{"formula": "Ti4SnGeAs2Te4", "sg": "I-42m", "case": "at 6 GPa", "xc": "HSE06+D3(BJ)", "atomic volume [Å³ per atom]": 18.0}